DFT results

1. bare Ge(100), with buckled dimers (p(2×2)), surface Ge atom (bonded to 2 Ge, and to Mo of the adsorbate; 0.1 Å below the adsorbate-free surface's top heavy atom) beside the adsorbed product of the step MoO2Cl* → MoO2* + Cl* (earlier: MoO2Cl2 dissociates at its bond to Cl), coverage 0.78 per nm²: PBEsol ΔSCF on r2SCAN+rVV10 geometries (remark: its lab check passed, but had no case like this; a 3p hole stands in for the 3d one; the product may have lower forms) core-level Ge 3d5/2 binding energy (from the vacuum level of the adsorbate-free surface, calibrated to one measured line) 33.76 eV, core-level Ge 3d5/2 binding-energy shift (relative to the substrate's own line) -0.07 eV
2. Si0.5Ge0.5(100)-(2×1), with one Cl on each dimer atom, surface Ge atom (bonded to 2 Si and Ge, and to Si of the adsorbate; 1.9 Å below the adsorbate-free surface's top heavy atom) beside reacted Si2H6 (split into ClH3Si (with Cl from the slab, with no bond to the surface) and SiH3 (on Ge)), coverage 0.82 per nm²: HSE06 ΔSCF on r2SCAN+rVV10 geometries (remark: its lab check passed, but had no case like this; one random arrangement of the alloy; a 3p hole stands in for the 3d one; other products may be lower) core-level Ge 3d5/2 binding energy (from the vacuum level of the adsorbate-free surface, calibrated to one measured line) 34.99 eV, core-level Ge 3d5/2 binding-energy shift (relative to the substrate's own line) -0.12 eV